Computed values

amorphous In-Zn oxide (In:Zn = 5:1), O atom (bonded to 2 In and 1 Zn; to 3 In and 1 Zn without the defect; 2.45 Å from the defect) at interstitial H (charge +1; as a hydroxyl; nearest metals In at 2.7 Å, Zn at 2.7 Å, In at 2.8 Å, In at 2.9 Å and In at 3.2 Å)
functional: r²SCAN
remark: such values missed their lab check; a learned potential made the glass; includes a lasting rearrangement of the glass
oxygen-17 quadrupolar coupling C_Q: 4.43 MHz
quadrupolar asymmetry parameter η$_Q$: 0.53

amorphous Ga-Zn-O with Ga:Zn = 5:1, O atom (bonded to 1 Ga and 2 Zn at 1.85 to 1.97 Å), melt-quench model no. 6, without defects
functional: LAK on r2SCAN geometries
remark: such values missed their lab check; a learned potential made the glass; the sign means little, as η is near 1
oxygen-17 quadrupolar coupling C_Q: 4.17 MHz

a-InGaZnO (In:Ga:Zn = 3:2:1), O atom (neighbours Ga at 1.79 Å (which has 4 O), Zn at 1.99 Å (5 O), In at 2.17 Å (6 O); 3.92 Å from the defect) at an O vacancy (charge 0; the missing O was bonded to 2 In, 1 Ga and 1 Zn; nearest metals In at 1.7 Å, Ga at 1.8 Å, Zn at 2.2 Å, In at 2.4 Å and In at 3.4 Å)
functional: LAK on r2SCAN geometries
remark: such values missed their lab check; a learned potential made the glass; the sign means little, as η is near 1
oxygen-17 quadrupolar coupling C_Q: 3.94 MHz
quadrupolar asymmetry parameter η$_Q$: 0.97

amorphous In-Zn-O with In:Zn = 1:5, O atom (bonded to 4 Zn; 3.87 Å from the defect) at interstitial H (charge -1; as a hydroxyl; nearest metals Zn at 2.2 Å, Zn at 2.3 Å, Zn at 2.4 Å, Zn at 2.4 Å and Zn at 2.5 Å)
functional: LAK on r2SCAN geometries
remark: such values missed their lab check; a learned potential made the glass; metals trap two of the electrons, and in HSE06 such forms are almost never as stable as charge +1; includes a lasting rearrangement of the glass
oxygen-17 quadrupolar coupling C_Q: 1.31 MHz

amorphous In-Zn-O with In:Zn = 1:2, O atom (neighbours Zn at 1.98 Å (which has 4 O), In at 2.18 Å (5 O), In at 2.23 Å (6 O), Zn at 2.24 Å (3 O); 3.2 Å from the defect) at an O vacancy (charge 0; the missing O was bonded to 3 Zn; nearest metals Zn at 1.5 Å, Zn at 1.7 Å, Zn at 1.7 Å, Zn at 2.9 Å and Zn at 3.2 Å)
functional: r²SCAN
remark: such values missed their lab check; a learned potential made the glass
oxygen-17 quadrupolar coupling C_Q: 2.21 MHz
quadrupolar asymmetry parameter η$_Q$: 0.32

a-InGaZnO (In:Ga:Zn = 1:1:2), O atom (neighbours Ga at 1.86 Å (which has 4 O), Zn at 2.07 Å (4 O), Zn at 2.19 Å (4 O), In at 2.20 Å (5 O); 2.89 Å from the defect) at an O vacancy (charge 0; the missing O was bonded to 1 In, 1 Ga and 2 Zn; nearest metals Zn at 1.8 Å, In at 1.9 Å, Zn at 1.9 Å, Ga at 2.5 Å and Zn at 3.4 Å)
functional: r²SCAN
remark: such values missed their lab check; a learned potential made the glass
oxygen-17 quadrupolar coupling C_Q: -2.69 MHz
quadrupolar asymmetry parameter η$_Q$: 0.49

a-InGaZnO (In:Ga:Zn = 1:2:1), O atom (bonded to 1 In, 1 Ga and 1 Zn at 1.85 to 2.18 Å), melt-quench model no. 8, without defects
functional: LAK on r2SCAN geometries
remark: such values missed their lab check; a learned potential made the glass
oxygen-17 quadrupolar coupling C_Q: 5.71 MHz

a-InGaZnO (In:Ga:Zn = 5:1:6), O atom (bonded to 2 In and 2 Zn; 3.49 Å from the defect) at interstitial H (charge +1; as a hydroxyl; nearest metals In at 2.6 Å, In at 2.6 Å, Zn at 2.7 Å, Zn at 2.7 Å and In at 3.0 Å)
functional: r²SCAN
remark: such values missed their lab check; a learned potential made the glass
oxygen-17 quadrupolar coupling C_Q: -2.86 MHz
quadrupolar asymmetry parameter η$_Q$: 0.45

a-InGaZnO (In:Ga:Zn = 2:3:1), O atom (bonded to 1 In, 2 Ga and 1 Zn; to 1 In, 1 Ga and 1 Zn without the defect; 3.30 Å from the defect) at interstitial H (charge +1; as a hydroxyl; nearest metals Ga at 2.6 Å, Ga at 2.6 Å, In at 2.7 Å, Zn at 2.8 Å and Ga at 2.8 Å)
functional: r²SCAN
remark: such values missed their lab check; a learned potential made the glass; includes a lasting rearrangement of the glass
oxygen-17 quadrupolar coupling C_Q: -2.57 MHz
quadrupolar asymmetry parameter η$_Q$: 0.25

a-InGaZnO (In:Ga:Zn = 2:1:1), O atom (bonded to 3 In and 1 Zn; 3.01 Å from the defect) at interstitial H (charge -1; as H on metal; nearest metals In at 1.8 Å, In at 1.9 Å, Zn at 2.7 Å, Zn at 3.0 Å and In at 3.2 Å)
functional: LAK on r2SCAN geometries
remark: such values missed their lab check; a learned potential made the glass; usually not the lowest form at this charge
oxygen-17 quadrupolar coupling C_Q: -2.45 MHz

amorphous In-Ga-O with In:Ga = 1:5, O atom (bonded to 3 Ga; 3.36 Å from the defect) at an O vacancy (charge 0; the missing O was bonded to 3 Ga; nearest metals Ga at 1.5 Å, Ga at 1.6 Å, Ga at 2.3 Å, In at 3.5 Å and Ga at 3.7 Å)
functional: r²SCAN
remark: such values missed their lab check; a learned potential made the glass
oxygen-17 quadrupolar coupling C_Q: 6.05 MHz
quadrupolar asymmetry parameter η$_Q$: 0.12

low-density a-InGaZnO$_4$ (ρ = 5.24 g/cm³), O atom (bonded to 1 In and 2 Ga; 3.25 Å from the defect) at an O vacancy with one H 3.9 Å away (charge -1; as H on metal; the missing O was bonded to 2 In and 1 Ga; the metals nearest to the vacant site are In at 1.6 Å, In at 2.0 Å, In at 2.9 Å, In at 3.5 Å and Ga at 3.5 Å)
functional: r²SCAN
remark: such values missed their lab check; a learned potential made the glass; metals trap two of the electrons, and in HSE06 such forms are almost never as stable as charge +1
oxygen-17 quadrupolar coupling C_Q: 5.31 MHz
quadrupolar asymmetry parameter η$_Q$: 0.19

amorphous In-Ga-O with In:Ga = 1:1, O atom (bonded to 2 In and 1 Ga; 2.05 Å from the defect) at an O vacancy (charge +2; the missing O was bonded to 2 In and 2 Ga; nearest metals Ga at 2.0 Å, Ga at 2.1 Å, In at 2.4 Å, In at 2.5 Å and Ga at 3.2 Å)
functional: r²SCAN
remark: such values missed their lab check; a learned potential made the glass
oxygen-17 quadrupolar coupling C_Q: 6.24 MHz
quadrupolar asymmetry parameter η$_Q$: 0.08

amorphous In2O3, O atom (bonded to 4 In; to 3 In without the defect; 3.50 Å from the defect) at interstitial H (charge -1; as a hydroxyl; nearest metals In at 2.5 Å, In at 2.7 Å, In at 2.8 Å, In at 2.9 Å and In at 2.9 Å)
functional: LAK on r2SCAN geometries
remark: such values missed their lab check; a learned potential made the glass; it may ionize in a larger cell; metals trap two of the electrons, and in HSE06 such forms are almost never as stable as charge +1; includes a lasting rearrangement of the glass
oxygen-17 quadrupolar coupling C_Q: -2.87 MHz

amorphous In-Ga-O with In:Ga = 3:1, O atom (of a hydroxyl; neighbours In at 2.13 Å (which has 6 O), Ga at 2.20 Å (5 O), In at 2.25 Å (6 O); H at 0.974 Å; 0.97 Å from the defect) at interstitial H (charge +1; as a hydroxyl; nearest metals Ga at 2.2 Å, In at 2.6 Å, In at 2.6 Å, In at 2.7 Å and In at 2.7 Å)
functional: HSE06 on r2SCAN geometries
remark: such values missed their lab check; a learned potential made the glass
oxygen-17 quadrupolar coupling C_Q: -5.89 MHz
quadrupolar asymmetry parameter η$_Q$: 0.48

amorphous Ga-Zn-O with Ga:Zn = 1:5, O atom (bonded to 3 Zn; 2.86 Å from the defect) at interstitial H (charge +1; as a hydroxyl; nearest metals Ga at 2.5 Å, Zn at 2.6 Å, Zn at 2.9 Å, Zn at 2.9 Å and Zn at 3.0 Å)
functional: LAK on r2SCAN geometries
remark: such values missed their lab check; a learned potential made the glass
oxygen-17 quadrupolar coupling C_Q: 3.59 MHz

amorphous Ga-Zn-O with Ga:Zn = 1:1, O atom (bonded to 2 Ga and 1 Zn; 3.72 Å from the defect) at an O vacancy (charge +2; the missing O was bonded to 3 Ga; nearest metals Ga at 1.8 Å, Ga at 1.8 Å, Ga at 2.3 Å, Zn at 3.3 Å and Zn at 3.4 Å)
functional: r²SCAN
remark: such values missed their lab check; a learned potential made the glass; includes a lasting rearrangement of the glass
oxygen-17 quadrupolar coupling C_Q: 4.74 MHz
quadrupolar asymmetry parameter η$_Q$: 0.52

a-InGaZnO (In:Ga:Zn = 1:4:1), O atom (bonded to 1 In, 1 Ga and 1 Zn; 2.74 Å from the defect) at an O vacancy holding one H (charge +1; as H on metal; the missing O was bonded to 1 In, 1 Ga and 1 Zn; nearest metals Ga at 1.9 Å, In at 2.1 Å, Zn at 2.2 Å, Ga at 3.5 Å and Zn at 3.6 Å)
functional: HSE06 on r2SCAN geometries
remark: such values missed their lab check; a learned potential made the glass
oxygen-17 quadrupolar coupling C_Q: 5.11 MHz

amorphous Ga-Zn-O with Ga:Zn = 2:1, O atom (bonded to 1 Ga and 3 Zn; 3.27 Å from the defect) at interstitial H (charge +1; as a hydroxyl; nearest metals Ga at 2.4 Å, Zn at 2.4 Å, Ga at 2.6 Å, Ga at 3.1 Å and Ga at 3.3 Å)
functional: r²SCAN
remark: such values missed their lab check; a learned potential made the glass
oxygen-17 quadrupolar coupling C_Q: -3.45 MHz
quadrupolar asymmetry parameter η$_Q$: 0.34

a-InGaZnO (In:Ga:Zn = 1:3:6), O atom (bonded to 2 Ga and 1 Zn; 2.87 Å from the defect) at an O vacancy holding one H (charge +1; as H on metal; the missing O was bonded to 2 Ga and 2 Zn; nearest metals Zn at 1.8 Å, Ga at 1.9 Å, Ga at 2.4 Å, Zn at 2.4 Å and Ga at 3.5 Å)
functional: HSE06 on r2SCAN geometries
remark: such values missed their lab check; a learned potential made the glass
oxygen-17 quadrupolar coupling C_Q: 6.00 MHz

amorphous In-Ga-Zn oxide (In:Ga:Zn = 3:1:1), O atom (bonded to 3 In and 1 Zn; 3.12 Å from the defect) (the lower in coupling of 2 such) at an O vacancy holding one H (charge -1; as H on metal; the missing O was bonded to 2 In and 2 Zn; nearest metals Zn at 1.8 Å, Zn at 1.9 Å, In at 2.1 Å, In at 2.6 Å and Zn at 3.7 Å)
functional: HSE06 on r2SCAN geometries
remark: such values missed their lab check; a learned potential made the glass; it may ionize in a larger cell; metals trap two of the electrons, and in HSE06 such forms are almost never as stable as charge +1
oxygen-17 quadrupolar coupling C_Q: -0.91 MHz

amorphous In-Ga-Zn oxide (In:Ga:Zn = 10:1:1), O atom (bonded to 3 In and 1 Ga; 3.07 Å from the defect) at interstitial H (charge -1; as H on metal; nearest metals In at 1.8 Å, Zn at 2.7 Å, In at 2.9 Å, In at 3.3 Å and Ga at 3.3 Å)
functional: HSE06 on r2SCAN geometries
remark: such values missed their lab check; a learned potential made the glass; the structure isn't a minimum in HSE06; usually not the lowest form at this charge
oxygen-17 quadrupolar coupling C_Q: -2.79 MHz

amorphous In-Ga-Zn oxide (In:Ga:Zn = 4:1:1), O atom (bonded to 4 In; 3.07 Å from the defect) at an O vacancy with one H 4.0 Å away (charge -1; as H on metal; the missing O was bonded to 4 In; the metals nearest to the vacant site are In at 1.7 Å, In at 1.9 Å, In at 2.0 Å, Zn at 3.7 Å and Ga at 3.8 Å)
functional: r²SCAN
remark: such values missed their lab check; a learned potential made the glass; metals trap two of the electrons, and in HSE06 such forms are almost never as stable as charge +1
oxygen-17 quadrupolar coupling C_Q: 2.49 MHz
quadrupolar asymmetry parameter η$_Q$: 0.61

a-InGaZnO (In:Ga:Zn = 5:1:3), O atom (bonded to 1 In, 1 Ga and 2 Zn; 3.05 Å from the defect) at an O vacancy with one H 3.0 Å away (charge -1; as H on metal; the missing O was bonded to 1 Ga and 2 Zn; the metals nearest to the vacant site are Ga at 1.6 Å, Zn at 1.7 Å, Zn at 2.0 Å, Zn at 3.0 Å and Zn at 3.2 Å)
functional: LAK on r2SCAN geometries
remark: such values missed their lab check; a learned potential made the glass; it may ionize in a larger cell; metals trap two of the electrons, and in HSE06 such forms are almost never as stable as charge +1
oxygen-17 quadrupolar coupling C_Q: 2.11 MHz